Calculated properties

intermetallic Pt₂AuCu [P4/mmm, No. 123] | MACE-MPA-0 (machine-learned potential) | volume 15.3 Å³ per atom